amorphous InGaZnO₄ (a-InGaZnO₄), Ga atom (bonded to 5 O at 1.86 to 2.00 Å), defect-free, quenched sample 7 | HSE06 on r2SCAN geometries (remark: such values missed their lab check; a learned potential made the glass) | ⁷¹Ga quadrupole coupling constant (C_Q) 15.0 MHz